DFT results

Q: What does DFT-LDA give for copper nickel antimonide (CuNiSb) (space group #216)?
A: The computed energy gap is 0.00 eV.

Q: What does HSE06 hybrid DFT give for Ba2Co3IrCu2 intermetallic (space group #6)?
A: The computed energy gap is 0.00 eV.

Task: estimate the r2SCAN meta-GGA result for copper cadmium gallium selenide (CuCd2GaSe4) (space group #121).
Answer: computed energy gap 0.54 eV

Q: What does HISS+SOC give for barium silver silicide (BaAgSi6) (space group #123)?
A: The computed energy gap is 0.00 eV.

Q: What does TASK give for barium zirconium lead oxide (Ba3Zr2PbO9) (space group #164) (under biaxial strain of -2.25% in the (0001) plane)?
A: The computed energy gap is 3.95 eV.

Q: What does HISS give for SbNS2Cl6 (space group #71) (under an applied pressure of 1.5 GPa)?
A: The computed energy gap is 3.14 eV.

Q: What does HSE06 hybrid DFT give for Zr2NbVN4 (space group Pmm2)?
A: The computed energy gap is 0.00 eV.

Task: estimate the HSE06 hybrid DFT result for NaIH6 (space group R-3m).
Answer: computed energy gap 1.04 eV

Task: estimate the r2SCAN meta-GGA result for TaNi2 intermetallic (space group #191).
Answer: computed energy gap 0.00 eV

Q: What does LDA+SOC give for Ta3Nb2Ag intermetallic (space group #123)?
A: The computed energy gap is 0.00 eV.

Task: estimate the B1WC result for magnesium zinc lead bromide (MgZnPb2Br8) (space group #12) (under uniaxial strain of -1.5% in the [010] direction).
Answer: computed energy gap 3.49 eV

Q: What does HSE12s+SOC give for lithium tin iodide (LiSn2I5) (space group #5) (under uniaxial strain of -1% in the [100] direction)?
A: The computed energy gap is 1.52 eV.